Relaxed structures from a DFT study of a neutral N atom on Si's site in H-covered Si(001)-2×1, strained by +3.0% in its plane

They can include metastable forms and reference structures, such as a clean host or a free molecule. Learned potentials proposed many of the starting structures, and made any amorphous part.

A slab (H48NSi223, net moment 1 μB), relaxed in r2SCAN+rVV10 with the first 64 atoms held:
272
Lattice="15.836 0 0 0 15.836 0 0 0 32.5" pbc="T T F"
H 1.154 1.98 6
H 2.805 1.98 6
H 5.113 1.98 6
H 6.764 1.98 6
H 9.072 1.98 6
H 10.723 1.98 6
H 13.031 1.98 6
H 14.682 1.98 6
H 1.154 5.939 6
H 2.805 5.939 6
H 5.113 5.939 6
H 6.764 5.939 6
H 9.072 5.939 6
H 10.723 5.939 6
H 13.031 5.939 6
H 14.682 5.939 6
H 1.154 9.898 6
H 2.805 9.898 6
H 5.113 9.898 6
H 6.764 9.898 6
H 9.072 9.898 6
H 10.723 9.898 6
H 13.031 9.898 6
H 14.682 9.898 6
H 1.154 13.857 6
H 2.805 13.857 6
H 5.113 13.857 6
H 6.764 13.857 6
H 9.072 13.857 6
H 10.723 13.857 6
H 13.031 13.857 6
H 14.682 13.857 6
Si 0 1.98 6.942
Si 3.959 1.98 6.942
Si 7.918 1.98 6.942
Si 11.877 1.98 6.942
Si 0 5.939 6.942
Si 3.959 5.939 6.942
Si 7.918 5.939 6.942
Si 11.877 5.939 6.942
Si 0 9.898 6.942
Si 3.959 9.898 6.942
Si 7.918 9.898 6.942
Si 11.877 9.898 6.942
Si 0 13.857 6.942
Si 3.959 13.857 6.942
Si 7.918 13.857 6.942
Si 11.877 13.857 6.942
Si 0 0 8.273
Si 3.959 0 8.273
Si 7.918 0 8.273
Si 11.877 0 8.273
Si 0 3.959 8.273
Si 3.959 3.959 8.273
Si 7.918 3.959 8.273
Si 11.877 3.959 8.273
Si 0 7.918 8.273
Si 3.959 7.918 8.273
Si 7.918 7.918 8.273
Si 11.877 7.918 8.273
Si 0 11.877 8.273
Si 3.959 11.877 8.273
Si 7.918 11.877 8.273
Si 11.877 11.877 8.273
Si 1.985 0.008 9.604
Si 5.937 0.003 9.606
Si 9.894 0.002 9.598
Si 1.982 3.961 9.599
Si 5.938 3.961 9.604
Si 9.896 3.959 9.596
Si 13.856 3.958 9.599
Si 1.982 7.916 9.599
Si 5.938 7.916 9.604
Si 9.896 7.918 9.596
Si 13.856 7.919 9.599
Si 1.985 11.869 9.604
Si 5.937 11.874 9.606
Si 9.894 11.875 9.598
Si 13.856 11.881 9.6
Si 13.856 15.833 9.6
Si 1.998 1.994 10.938
Si 5.939 1.986 10.939
Si 9.891 1.984 10.924
Si 13.86 1.976 10.924
Si 1.987 5.938 10.926
Si 5.939 5.939 10.936
Si 9.893 5.938 10.919
Si 13.858 5.939 10.923
Si 1.998 9.883 10.938
Si 5.939 9.891 10.939
Si 9.891 9.893 10.924
Si 13.86 9.901 10.924
Si 1.974 13.856 10.918
Si 5.93 13.857 10.931
Si 9.887 13.856 10.92
Si 13.845 13.857 10.935
Si 0.01 1.978 12.244
Si 11.872 1.973 12.241
Si 0.007 5.938 12.244
Si 11.871 5.939 12.238
Si 0.01 9.899 12.244
Si 11.872 9.904 12.241
Si 15.834 13.856 12.249
Si 3.975 2.01 12.292
Si 7.918 1.991 12.266
Si 3.96 5.939 12.268
Si 7.922 5.938 12.258
Si 3.975 9.867 12.292
Si 7.918 9.886 12.266
Si 3.942 13.857 12.251
Si 7.914 13.856 12.252
Si 11.853 13.857 12.257
Si 3.935 0.004 13.578
Si 7.909 0.002 13.578
Si 11.844 0.004 13.581
Si 15.831 0.001 13.573
Si 0.018 3.957 13.565
Si 3.996 4.005 13.646
Si 7.927 3.974 13.602
Si 11.883 3.958 13.556
Si 0.018 7.92 13.565
Si 3.996 7.873 13.646
Si 7.927 7.903 13.602
Si 11.883 7.92 13.555
Si 3.935 11.873 13.578
Si 7.909 11.874 13.578
Si 11.844 11.873 13.581
Si 15.831 11.875 13.573
Si 1.96 0.003 14.923
Si 5.918 0.001 14.879
Si 9.867 0.009 14.935
Si 13.836 0.002 14.874
Si 1.98 3.963 14.926
Si 9.917 3.953 14.904
Si 13.865 3.956 14.864
Si 1.98 7.914 14.926
Si 9.916 7.924 14.904
Si 13.865 7.921 14.864
Si 1.96 11.874 14.923
Si 5.918 11.876 14.879
Si 9.867 11.868 14.935
Si 13.837 11.875 14.874
Si 5.999 4.027 15.005
Si 6 7.849 15.005
Si 5.907 1.982 16.189
Si 13.831 1.983 16.186
Si 10.108 5.939 16.156
Si 13.914 5.939 16.164
Si 5.907 9.895 16.189
Si 13.832 9.894 16.186
Si 5.903 13.856 16.187
Si 13.827 13.857 16.186
Si 1.953 1.983 16.258
Si 9.861 2.002 16.263
Si 1.978 5.939 16.254
Si 1.953 9.894 16.258
Si 9.861 9.875 16.263
Si 1.949 13.856 16.254
Si 9.86 13.857 16.259
Si 6.076 5.938 16.526
Si 11.882 1.992 17.542
Si 15.769 1.984 17.547
Si 7.827 2.138 17.54
Si 11.999 5.938 17.521
Si 15.815 5.939 17.547
Si 7.828 9.739 17.541
Si 11.882 9.885 17.542
Si 15.769 9.894 17.547
Si 3.959 13.856 17.547
Si 7.836 13.857 17.543
Si 11.879 13.856 17.542
Si 15.767 13.857 17.544
Si 3.96 1.99 17.553
Si 3.955 5.938 17.576
Si 3.96 9.886 17.553
N 7.321 5.938 17.871
Si 7.686 4.325 18.723
Si 7.686 7.551 18.723
Si 7.815 0.069 18.842
Si 7.815 11.808 18.842
Si 3.963 0.005 18.867
Si 11.885 0.007 18.86
Si 15.746 0.001 18.867
Si 3.929 3.965 18.892
Si 11.881 3.981 18.855
Si 15.736 3.964 18.871
Si 3.929 7.911 18.892
Si 11.881 7.897 18.855
Si 15.736 7.913 18.871
Si 3.963 11.872 18.867
Si 11.885 11.87 18.86
Si 15.746 11.876 18.867
Si 9.767 4.074 19.947
Si 9.767 7.802 19.947
Si 9.837 0.017 20.047
Si 9.837 11.86 20.047
Si 1.934 0.003 20.086
Si 1.908 3.958 20.107
Si 1.908 7.919 20.107
Si 1.934 11.874 20.086
Si 5.894 0.014 20.288
Si 13.812 0.002 20.294
Si 5.869 4.006 20.287
Si 13.802 3.968 20.299
Si 5.869 7.871 20.286
Si 13.802 7.909 20.299
Si 5.894 11.863 20.288
Si 13.812 11.874 20.294
Si 9.776 2.05 21.246
Si 9.776 9.827 21.245
Si 9.831 13.857 21.322
Si 1.914 1.978 21.377
Si 1.916 5.938 21.39
Si 9.844 5.939 21.363
Si 1.914 9.899 21.377
Si 1.931 13.857 21.363
Si 5.883 2.004 21.64
Si 5.884 9.873 21.639
Si 5.89 13.857 21.646
Si 13.799 1.987 21.655
Si 5.849 5.939 21.703
Si 13.804 5.938 21.68
Si 13.799 9.89 21.655
Si 13.81 13.856 21.661
Si 11.643 2.02 22.748
Si 11.643 9.856 22.748
Si 3.774 1.993 22.846
Si 7.988 2.001 22.805
Si 7.983 5.939 22.847
Si 3.774 9.884 22.846
Si 7.988 9.876 22.805
Si 3.783 13.857 22.843
Si 7.993 13.857 22.821
Si 11.682 13.856 22.81
Si 0.065 1.977 22.866
Si 0.07 5.939 22.878
Si 3.752 5.938 22.894
Si 11.688 5.939 22.852
Si 0.065 9.9 22.867
Si 0.085 13.856 22.855
Si 11.036 0.029 23.936
Si 11.036 11.847 23.936
Si 3.149 0.004 24.017
Si 8.626 0.015 23.969
Si 0.703 3.952 24.047
Si 8.625 3.96 24.013
Si 11.041 3.955 24.003
Si 0.703 7.925 24.047
Si 8.625 7.917 24.013
Si 11.041 7.922 24.003
Si 0.726 11.879 24.031
Si 3.15 11.873 24.017
Si 8.626 11.862 23.969
Si 0.725 15.834 24.031
Si 3.121 3.95 24.05
Si 3.121 7.927 24.05
H 11.555 0.093 25.336
H 11.555 11.784 25.336
H 3.646 0.003 25.426
H 8.144 0.039 25.382
H 8.127 3.937 25.421
H 11.554 3.909 25.405
H 8.127 7.94 25.421
H 11.554 7.969 25.405
H 8.144 11.838 25.382
H 0.246 11.89 25.446
H 3.646 11.874 25.426
H 0.246 15.823 25.446
H 0.206 3.946 25.456
H 3.615 3.934 25.46
H 0.206 7.931 25.456
H 3.616 7.943 25.46

A slab (H48NSi223, net moment 1 μB), relaxed in r2SCAN+rVV10 with the first 64 atoms held:
272
Lattice="15.836 0 0 0 15.836 0 0 0 32.5" pbc="T T F"
H 1.154 1.98 6
H 2.805 1.98 6
H 5.113 1.98 6
H 6.764 1.98 6
H 9.072 1.98 6
H 10.723 1.98 6
H 13.031 1.98 6
H 14.682 1.98 6
H 1.154 5.939 6
H 2.805 5.939 6
H 5.113 5.939 6
H 6.764 5.939 6
H 9.072 5.939 6
H 10.723 5.939 6
H 13.031 5.939 6
H 14.682 5.939 6
H 1.154 9.898 6
H 2.805 9.898 6
H 5.113 9.898 6
H 6.764 9.898 6
H 9.072 9.898 6
H 10.723 9.898 6
H 13.031 9.898 6
H 14.682 9.898 6
H 1.154 13.857 6
H 2.805 13.857 6
H 5.113 13.857 6
H 6.764 13.857 6
H 9.072 13.857 6
H 10.723 13.857 6
H 13.031 13.857 6
H 14.682 13.857 6
Si 0 1.98 6.942
Si 3.959 1.98 6.942
Si 7.918 1.98 6.942
Si 11.877 1.98 6.942
Si 0 5.939 6.942
Si 3.959 5.939 6.942
Si 7.918 5.939 6.942
Si 11.877 5.939 6.942
Si 0 9.898 6.942
Si 3.959 9.898 6.942
Si 7.918 9.898 6.942
Si 11.877 9.898 6.942
Si 0 13.857 6.942
Si 3.959 13.857 6.942
Si 7.918 13.857 6.942
Si 11.877 13.857 6.942
Si 0 0 8.273
Si 3.959 0 8.273
Si 7.918 0 8.273
Si 11.877 0 8.273
Si 0 3.959 8.273
Si 3.959 3.959 8.273
Si 7.918 3.959 8.273
Si 11.877 3.959 8.273
Si 0 7.918 8.273
Si 3.959 7.918 8.273
Si 7.918 7.918 8.273
Si 11.877 7.918 8.273
Si 0 11.877 8.273
Si 3.959 11.877 8.273
Si 7.918 11.877 8.273
Si 11.877 11.877 8.273
Si 1.981 0.006 9.6
Si 5.936 -0.001 9.598
Si 9.899 -0.001 9.591
Si 13.856 0.004 9.605
Si 1.982 3.967 9.6
Si 5.938 3.962 9.601
Si 9.898 3.962 9.593
Si 13.855 3.966 9.606
Si 1.981 7.919 9.6
Si 5.939 7.918 9.602
Si 9.897 7.918 9.595
Si 13.855 7.919 9.606
Si 1.985 11.865 9.607
Si 5.937 11.874 9.602
Si 9.899 11.874 9.595
Si 13.852 11.866 9.612
Si 1.983 1.992 10.927
Si 5.935 1.979 10.921
Si 9.901 1.979 10.909
Si 13.855 1.99 10.937
Si 1.986 5.947 10.93
Si 5.941 5.941 10.931
Si 9.895 5.941 10.918
Si 13.851 5.946 10.941
Si 1.996 9.88 10.949
Si 5.939 9.895 10.934
Si 9.896 9.895 10.922
Si 1.978 13.856 10.914
Si 5.936 13.856 10.925
Si 9.898 13.856 10.912
Si 13.857 13.855 10.927
Si 13.841 9.881 10.959
Si 7.924 1.967 12.225
Si 7.925 9.902 12.247
Si 0.007 13.863 12.247
Si 3.949 13.855 12.241
Si 7.925 13.855 12.239
Si 11.87 13.854 12.242
Si 0.007 1.997 12.257
Si 3.961 1.994 12.26
Si 11.862 1.99 12.255
Si 3.964 5.946 12.266
Si 7.926 5.937 12.251
Si 11.857 5.945 12.264
Si 0.007 5.95 12.255
Si 0.007 9.895 12.262
Si 3.983 9.868 12.298
Si 11.839 9.87 12.294
Si 7.928 3.937 13.546
Si 0.009 0.01 13.571
Si 3.944 0.001 13.563
Si 11.87 0 13.562
Si 0.011 3.981 13.588
Si 3.967 3.98 13.597
Si 11.856 3.975 13.589
Si 0.009 7.92 13.593
Si 7.928 7.926 13.572
Si 0.008 11.885 13.575
Si 3.951 11.88 13.575
Si 7.927 11.882 13.569
Si 11.86 11.879 13.577
Si 7.928 15.833 13.56
Si 4.013 7.877 13.663
Si 11.807 7.88 13.656
Si 1.979 0.016 14.917
Si 13.855 0.016 14.87
Si 9.866 3.946 14.922
Si 1.991 3.984 14.93
Si 5.976 3.961 14.889
Si 13.847 3.984 14.882
Si 1.995 7.928 14.937
Si 13.839 7.926 14.89
Si 1.98 11.891 14.922
Si 5.939 11.879 14.871
Si 9.892 11.877 14.922
Si 13.852 11.891 14.874
Si 5.934 15.826 14.854
Si 9.902 15.824 14.902
Si 6.049 7.849 15
Si 9.791 7.855 15.036
Si 5.94 1.966 16.16
Si 9.896 1.962 16.229
Si 13.852 1.999 16.184
Si 13.785 5.959 16.205
Si 5.953 9.911 16.2
Si 13.848 9.917 16.193
Si 5.936 13.864 16.181
Si 13.853 13.875 16.186
Si 1.982 1.999 16.251
Si 6.305 5.822 16.348
Si 2.048 5.961 16.269
Si 1.983 9.918 16.262
Si 9.876 9.91 16.274
Si 1.978 13.876 16.253
Si 9.894 13.863 16.252
Si 9.545 5.812 16.379
N 7.911 5.456 17.212
Si 4.003 2.008 17.531
Si 7.881 2.018 17.504
Si 11.905 2.007 17.535
Si 15.798 2.008 17.539
Si 4.154 5.962 17.548
Si 11.76 5.952 17.545
Si 15.796 5.97 17.539
Si 4.003 9.928 17.549
Si 11.902 9.926 17.55
Si 15.796 9.927 17.547
Si 3.995 13.885 17.541
Si 7.877 13.929 17.536
Si 11.91 13.884 17.544
Si 15.796 13.883 17.543
Si 7.875 10.032 17.566
Si 7.894 4.175 18.528
Si 4.008 0.034 18.86
Si 11.922 0.034 18.863
Si 15.783 0.031 18.864
Si 7.862 0.065 18.854
Si 4.008 3.997 18.852
Si 11.927 3.993 18.862
Si 15.784 3.996 18.857
Si 4.026 7.95 18.87
Si 11.902 7.944 18.864
Si 15.781 7.949 18.868
Si 4.009 11.913 18.872
Si 11.924 11.912 18.876
Si 15.783 11.909 18.873
Si 7.862 11.988 18.888
Si 7.844 8.169 18.956
Si 9.838 4.081 19.948
Si 1.977 0.039 20.074
Si 9.886 0.058 20.065
Si 1.978 4.006 20.063
Si 1.983 7.955 20.071
Si 9.886 7.99 20.087
Si 1.979 11.916 20.084
Si 9.895 11.942 20.091
Si 6.005 4.092 20.153
Si 13.853 0.043 20.295
Si 5.939 0.059 20.285
Si 13.859 4.006 20.288
Si 5.923 8.013 20.329
Si 13.844 7.953 20.293
Si 5.932 11.944 20.313
Si 13.855 11.92 20.309
Si 1.971 2.03 21.34
Si 9.835 2.088 21.267
Si 9.875 5.997 21.329
Si 1.976 5.981 21.353
Si 1.984 9.937 21.364
Si 9.886 9.968 21.378
Si 1.98 13.9 21.363
Si 9.894 13.925 21.368
Si 5.972 2.092 21.571
Si 5.945 6.002 21.632
Si 13.85 2.033 21.652
Si 13.852 5.981 21.665
Si 13.85 9.938 21.672
Si 5.928 9.98 21.703
Si 5.934 13.924 21.675
Si 13.856 13.91 21.676
Si 0.13 2.035 22.841
Si 3.85 2.065 22.783
Si 8.037 2.057 22.804
Si 11.701 2.075 22.764
Si 0.132 5.985 22.848
Si 3.833 5.99 22.826
Si 8.041 5.998 22.831
Si 11.726 5.993 22.821
Si 0.133 9.94 22.851
Si 3.816 9.962 22.873
Si 8.044 9.964 22.872
Si 11.743 9.962 22.863
Si 0.136 13.913 22.857
Si 3.825 13.914 22.855
Si 8.045 13.918 22.855
Si 11.742 13.929 22.856
Si 0.795 0.067 24.014
Si 3.22 0.087 23.986
Si 8.671 0.084 23.99
Si 11.086 0.103 23.97
Si 0.781 4.008 24.017
Si 3.202 4.013 23.998
Si 8.673 4.02 24.003
Si 11.088 4.021 23.995
Si 0.775 7.961 24.025
Si 3.195 7.963 24.021
Si 8.679 7.969 24.021
Si 11.097 7.968 24.012
Si 0.757 11.928 24.028
Si 3.174 11.942 24.043
Si 8.689 11.945 24.041
Si 11.109 11.949 24.037
H 0.325 0.071 25.432
H 3.721 0.11 25.394
H 8.185 0.117 25.402
H 11.595 0.173 25.373
H 0.298 4.002 25.431
H 3.708 3.993 25.404
H 8.171 4.005 25.41
H 11.604 3.993 25.397
H 3.69 7.941 25.43
H 8.19 7.946 25.432
H 11.595 7.939 25.42
H 0.285 7.955 25.436
H 0.253 11.921 25.434
H 11.604 11.952 25.446
H 3.665 11.942 25.453
H 8.197 11.952 25.452

A slab (H48NSi223, net moment 1 μB), relaxed in r2SCAN+rVV10 with the first 64 atoms held:
272
Lattice="15.836 0 0 0 15.836 0 0 0 32.5" pbc="T T F"
H 1.154 1.98 6
H 2.805 1.98 6
H 5.113 1.98 6
H 6.764 1.98 6
H 9.072 1.98 6
H 10.723 1.98 6
H 13.031 1.98 6
H 14.682 1.98 6
H 1.154 5.939 6
H 2.805 5.939 6
H 5.113 5.939 6
H 6.764 5.939 6
H 9.072 5.939 6
H 10.723 5.939 6
H 13.031 5.939 6
H 14.682 5.939 6
H 1.154 9.898 6
H 2.805 9.898 6
H 5.113 9.898 6
H 6.764 9.898 6
H 9.072 9.898 6
H 10.723 9.898 6
H 13.031 9.898 6
H 14.682 9.898 6
H 1.154 13.857 6
H 2.805 13.857 6
H 5.113 13.857 6
H 6.764 13.857 6
H 9.072 13.857 6
H 10.723 13.857 6
H 13.031 13.857 6
H 14.682 13.857 6
Si 0 1.98 6.942
Si 3.959 1.98 6.942
Si 7.918 1.98 6.942
Si 11.877 1.98 6.942
Si 0 5.939 6.942
Si 3.959 5.939 6.942
Si 7.918 5.939 6.942
Si 11.877 5.939 6.942
Si 0 9.898 6.942
Si 3.959 9.898 6.942
Si 7.918 9.898 6.942
Si 11.877 9.898 6.942
Si 0 13.857 6.942
Si 3.959 13.857 6.942
Si 7.918 13.857 6.942
Si 11.877 13.857 6.942
Si 0 0 8.273
Si 3.959 0 8.273
Si 7.918 0 8.273
Si 11.877 0 8.273
Si 0 3.959 8.273
Si 3.959 3.959 8.273
Si 7.918 3.959 8.273
Si 11.877 3.959 8.273
Si 0 7.918 8.273
Si 3.959 7.918 8.273
Si 7.918 7.918 8.273
Si 11.877 7.918 8.273
Si 0 11.877 8.273
Si 3.959 11.877 8.273
Si 7.918 11.877 8.273
Si 11.877 11.877 8.273
Si 1.98 0 9.59
Si 5.941 0 9.599
Si 9.895 0 9.591
Si 13.856 0 9.597
Si 1.98 3.959 9.588
Si 5.961 3.99 9.627
Si 9.875 3.99 9.621
Si 13.856 3.959 9.595
Si 1.979 7.918 9.587
Si 5.937 7.918 9.598
Si 9.899 7.918 9.591
Si 13.857 7.918 9.594
Si 5.961 11.847 9.627
Si 9.875 11.845 9.622
Si 1.98 11.877 9.588
Si 13.856 11.877 9.595
Si 1.981 1.981 10.907
Si 5.944 1.989 10.919
Si 9.894 1.989 10.906
Si 13.856 1.981 10.92
Si 1.981 5.941 10.905
Si 13.856 5.94 10.917
Si 1.981 9.896 10.905
Si 13.856 9.896 10.917
Si 5.944 13.848 10.919
Si 9.893 13.847 10.906
Si 1.981 13.855 10.907
Si 13.855 13.856 10.92
Si 5.979 5.995 10.986
Si 9.855 5.996 10.976
Si 5.979 9.841 10.987
Si 9.855 9.839 10.976
Si 0.008 1.98 12.233
Si 3.955 1.983 12.232
Si 7.926 2.017 12.232
Si 11.866 1.983 12.233
Si 0.008 5.939 12.229
Si 3.954 5.947 12.229
Si 11.869 5.947 12.228
Si 0.008 9.896 12.229
Si 3.954 9.89 12.229
Si 11.869 9.89 12.228
Si 7.926 13.818 12.232
Si 0.008 13.856 12.233
Si 3.955 13.854 12.232
Si 11.866 13.854 12.233
Si 7.923 6.187 12.418
Si 7.923 9.647 12.42
Si 7.93 0 13.542
Si 7.928 4.041 13.548
Si 0.012 7.918 13.547
Si 4.041 7.919 13.543
N 7.923 7.919 13.536
Si 11.784 7.918 13.541
Si 7.929 11.794 13.548
Si 0.011 0 13.554
Si 3.953 0 13.552
Si 11.864 0 13.552
Si 0.011 3.961 13.552
Si 3.957 3.965 13.551
Si 11.859 3.965 13.551
Si 0.011 11.875 13.552
Si 3.957 11.872 13.551
Si 11.859 11.871 13.551
Si 6.206 7.919 14.637
Si 9.64 7.919 14.681
Si 5.946 0 14.844
Si 13.855 0 14.849
Si 5.952 3.958 14.844
Si 13.853 3.961 14.846
Si 13.82 7.918 14.832
Si 5.952 11.878 14.844
Si 13.853 11.875 14.846
Si 1.983 0 14.897
Si 9.891 0 14.893
Si 1.985 3.962 14.894
Si 9.884 3.958 14.892
Si 2.021 7.918 14.879
Si 1.985 11.875 14.894
Si 9.884 11.878 14.892
Si 13.849 5.948 16.147
Si 6.009 5.986 16.069
Si 9.829 5.986 16.136
Si 6.008 9.851 16.069
Si 9.829 9.851 16.136
Si 13.848 9.888 16.147
Si 1.984 1.982 16.227
Si 5.947 1.978 16.154
Si 9.891 1.979 16.224
Si 13.854 1.982 16.158
Si 1.991 5.948 16.214
Si 1.99 9.888 16.214
Si 1.984 13.855 16.227
Si 5.947 13.858 16.154
Si 9.891 13.858 16.224
Si 13.854 13.854 16.158
Si 4.006 1.982 17.509
Si 7.881 1.979 17.52
Si 11.907 1.982 17.509
Si 15.8 1.982 17.513
Si 7.881 5.94 17.505
Si 15.801 5.948 17.501
Si 4.041 5.977 17.45
Si 11.871 5.976 17.452
Si 4.04 9.859 17.451
Si 7.881 9.897 17.505
Si 11.871 9.86 17.452
Si 15.8 9.889 17.501
Si 4.006 13.854 17.509
Si 7.881 13.858 17.52
Si 11.907 13.854 17.509
Si 15.8 13.854 17.513
Si 4.018 0 18.835
Si 7.868 0 18.845
Si 11.922 0 18.834
Si 15.787 0 18.835
Si 4.038 3.985 18.797
Si 7.868 3.963 18.835
Si 11.902 3.985 18.798
Si 15.788 3.969 18.826
Si 4.026 7.918 18.82
Si 7.868 7.918 18.833
Si 11.913 7.918 18.819
Si 15.788 7.918 18.833
Si 4.038 11.851 18.797
Si 7.868 11.874 18.835
Si 11.902 11.851 18.798
Si 15.788 11.867 18.826
Si 1.986 0 20.041
Si 1.999 3.978 20.018
Si 9.895 3.966 20.046
Si 1.991 7.918 20.034
Si 1.999 11.859 20.018
Si 9.895 11.871 20.046
Si 9.898 0 20.055
Si 9.894 7.918 20.05
Si 13.842 3.977 20.239
Si 13.842 11.859 20.24
Si 5.94 0 20.276
Si 13.853 0 20.261
Si 5.941 3.966 20.266
Si 5.943 7.918 20.27
Si 13.849 7.918 20.255
Si 5.941 11.87 20.266
Si 1.994 1.993 21.306
Si 9.9 1.985 21.329
Si 1.989 5.942 21.32
Si 9.897 5.941 21.334
Si 1.989 9.894 21.32
Si 9.897 9.896 21.335
Si 1.994 13.843 21.306
Si 9.899 13.852 21.329
Si 5.94 1.985 21.639
Si 13.848 1.992 21.615
Si 5.941 5.941 21.644
Si 13.851 5.942 21.628
Si 5.941 9.896 21.644
Si 13.851 9.894 21.629
Si 13.848 13.845 21.615
Si 5.94 13.852 21.639
Si 0.134 1.992 22.785
Si 3.825 1.985 22.815
Si 8.054 1.984 22.821
Si 11.747 1.984 22.817
Si 0.134 5.941 22.803
Si 3.827 5.94 22.822
Si 8.053 5.94 22.828
Si 11.745 5.94 22.822
Si 0.134 9.896 22.803
Si 3.827 9.896 22.822
Si 8.053 9.897 22.828
Si 11.745 9.896 22.822
Si 0.134 13.844 22.785
Si 3.825 13.852 22.815
Si 8.054 13.853 22.822
Si 11.747 13.852 22.817
Si 0.759 0 23.951
Si 3.178 0 23.976
Si 8.693 0 23.991
Si 11.113 0 23.988
Si 0.765 3.961 23.98
Si 3.184 3.96 23.993
Si 8.692 3.96 24.001
Si 11.111 3.96 23.998
Si 0.766 7.918 23.983
Si 3.184 7.918 23.995
Si 8.691 7.918 24.003
Si 11.11 7.918 24
Si 0.765 11.876 23.98
Si 3.183 11.876 23.993
Si 8.692 11.877 24.001
Si 11.111 11.876 23.998
H 0.253 0 25.357
H 3.655 0 25.392
H 8.203 0 25.402
H 11.606 0 25.398
H 0.261 3.956 25.386
H 3.672 3.958 25.404
H 8.2 3.957 25.412
H 11.608 3.96 25.407
H 0.264 7.918 25.39
H 3.672 7.918 25.407
H 8.199 7.918 25.414
H 11.607 7.918 25.409
H 0.261 11.88 25.386
H 3.672 11.878 25.405
H 8.199 11.879 25.411
H 11.608 11.877 25.407
